Simulation summary

Within vdW-DF2, the (001) surface of ZrMoGe (Pnma) (16.6 Å film) (remark: doubtful: it includes the strain energy of another functional's geometry) is found to have a surface energy of 1.70 J/m².